Within DFT-LDA, Mg2C3 (Pnnm) is found to have a Hill-averaged shear modulus G$_{H}$ of 44.85 GPa, an isotropic Young's modulus in the Voigt–Reuss–Hill (VRH) scheme of 116.5 GPa, a Poisson's ratio (Voigt–Reuss–Hill average) of 0.299, a polycrystalline longitudinal elastic wave velocity v$_{l}$ of 8.296 km/s, a v$_{t}$ (polycrystal) of 4.445 km/s and a Debye temperature (elastic) of 638.8 K. A Ga$_\text{Zn}$ center in ordered SrMg$_{0.8}$Zn$_{0.2}$ (No. 123) (substitution level 1/4) was studied in r2SCAN+SOC, where its mean density of states in a window of roughly ±0.4 eV centred on E$_{F}$ equals 0.798 states/eV per atom. SrCu$_{4}$As$_{2}$ (No. 136) was studied in HSE06 hybrid DFT, where its mean density of states in a window of roughly ±0.4 eV centred on E$_{F}$ equals 0.141 states/eV per atom. the (1 1 0) NbCoCuIn surface (No. 216) (film 6.5 angstroms in thickness) was studied in r2SCAN meta-GGA, where its surface energy per unit area equals 1.83 J/m^2. the (0 1 0) W$_{4}$Mo$_{2}$C$_{3}$ surface (No. 8) (film 18.0 angstroms in thickness) was studied in HSE06 hybrid DFT (remark: doubtful: it includes the strain energy of another functional's geometry), where its surface energy per unit area equals 3.38 J/m^2. Within PBEsol+DMFT, a sheet of MnCoO4 (C2/m) (1 layer) is found to have a maximum dynamically screened moment of a d shell in the paramagnetic state of 2.913 μ_B and a largest instantaneous d-shell magnetic moment of 3.133 μ_B. Within vdW-DF2, a Sn$_\text{Ga}$ center (9-fold site) in Hf$_{3}$Co$_{2}$Ga$_{4}$ (No. 174) (with 8.33% tin) is found to have a mean density of states in a window of roughly ±0.4 eV centred on E$_{F}$ of 0.485 states/eV per atom. Within r2SCAN meta-GGA, a Sb$_\text{P}$ center (4-fold site) in Sr$_{2}$MnPt$_{7}$P$_{3}$ (No. 22) (substitution level 1/6) is found to have a unit-cell parameter a of 5.799 angstrom, a cell length b of 5.816 angstrom, a cell parameter along the c axis of 27.92 angstrom, an average distance from the dopant site to its 4 nearest neighbors of 2.621 angstrom and a change in cell volume per atom of 3.792 %. A Ga$_\text{Mg}$ center in MgCu$_{2}$Zn$_{4}$ (No. 139) (substitution level 1/4) was studied in r2SCAN meta-GGA, where its mean density of states in a window of roughly ±0.4 eV centred on E$_{F}$ equals 0.297 states/eV per atom. Within DFT-LDA, a V$_\text{Ag}^{×}$ center (site 3 of 3) in Ca$_{2}$Ag$_{4}$ZnGa$_{3}$ (No. 115) (30-site supercell) is found to have a mean density of states in a window of roughly ±0.4 eV centred on E$_{F}$ of 0.472 states/eV per atom. Within HSE06 hybrid DFT, Sc substituting for Mg in MgMoF5 (C2/c) (1 in 4) (remark: not the ground state; doubtful: it includes the strain energy of another functional's geometry) is found to have a substitution energy of -0.04 eV. Within HSE06 hybrid DFT, a Mn$_\text{Bi}$ center in Bi$_{2}$Ge$_{3}$O$_{9}$ (No. 176) (substitution level 1/4) is found to have a cell parameter along the c axis of 9.970 angstrom, an average distance from the dopant site to its 3 nearest neighbors of 1.862 angstrom and a change in cell volume per atom of -0.474 %. Within HSE06 hybrid DFT, Cd3HgS4 (Pm) is found to have a computed width of the largest electronic gap close to E$_{F}$ of 1.645 eV and a computed gap between the highest occupied and lowest unoccupied levels of 1.645 eV. Within DFT (PBEsol), RhPdZnGa (No. 99) is found to have a formation energy per atom of -0.62 eV per atom. Within PBEsol+D3(BJ), BeCdSSe (P3m1) is found to have a computed width of the largest electronic gap close to E$_{F}$ of 1.010 eV and a computed gap between the highest occupied and lowest unoccupied levels of 1.010 eV. Within HSE06 hybrid DFT, a (100) surface slab of Pt$_{4}$Ni$_{4}$Ga (approximately 8 Å thick, indexed in the ordered unit cell, with Fe on the outermost Ni sites) is found to have a net magnetic moment μ of 1.08 μB per atom.